DFT results

vdW-DF-cx run on Ni5Al6 (space group Immm) finished: calculated band gap = 0.00 eV
HISS run on Au3Li7 (space group C2/m), on the lattice of Au3Ag7 finished: calculated band gap = 0.00 eV
PBE0 run on Sc6TeO12 (space group R-3) finished: calculated band gap = 6.27 eV
revM11 run on ordered Ba0.5Sr0.5AgAuSnSe4 (space group P2) finished: calculated band gap = 5.43 eV
PBEsol+SOC run on CoPt2Cu2 (space group P-3m1) finished: calculated band gap = 0.00 eV
PBEsol+SOC run on Fe7Pt3PdNi3 (space group P4mm) finished: calculated band gap = 0.00 eV
evGW@r²SCAN run on pyrite-type titania (space group Pa-3) finished: calculated band gap = 2.98 eV; vs measured: TiO2 (anatase, I41/amd): band gap 3.29 eV
HSE06 run on Ta5CoRu5Pt (space group Imm2) finished: calculated band gap = 0.00 eV